{"compound": "model SiOCH: methylated a-SiO2, 2.8 Si-CH3 nm⁻², 1.4 OH nm⁻²", "system": "reaction C4H10O3P* + H* → BuPO3H2 at a full inhibitor layer of butylphosphonic acid (bound by BuPO3H2 + OH* → PC4H10O3* + H2O; 0.7 per nm²), 1.45 nm² surface unit cell", "method": "rev-vdW-DF2//r²SCAN+rVV10", "remark": "r2SCAN+rVV10 missed its lab check on layers' densities and losses; a lower path may exist; one patch of a glass that a learned potential made; the products lie above the transition state; the saddle may be that of another motion; the slab may have a lower form", "activation barrier [eV]": 1.28}